We ran r2SCAN+rVV10 on Bi3ScS6 (space group P21/m) and found that its highest phonon frequency ω$_{max}$ is 331 cm⁻¹, its highest longitudinal-optic mode frequency at the Brillouin zone centre is 331 cm⁻¹, its arithmetic mean of the phonon frequencies is 168 cm⁻¹, its Debye temp. (from avg. phonon frequency) is 321 K, its largest phonon band gap is 0 cm⁻¹ and its zero-point energy is 31.2 meV atom⁻¹.
When 3R-tungsten(IV) sulfide (space group R3m) is calculated with r2SCAN+SOC (remark: The undoped crystal's own electrons and holes change the coefficient by 10 μV/K or more up to 10¹⁸ per cm³ at 900 K, and the second set's often at heavier doping and lower temperature too. Those values hang on the gap, and on giving electrons and holes the same relaxation time. r2SCAN usually makes a gap too narrow. HSE06 gives these bands a gap of 1.45 eV), the Seebeck tensor component S$_{aa}$ at 600 K without doping is -98 μV/K, the Seebeck tensor component S$_{aa}$ at 900 K without doping is -94 μV/K, the intrinsic S$_{cc}$(600 K) is -124 μV/K and the intrinsic S$_{cc}$(900 K) is -63 μV/K.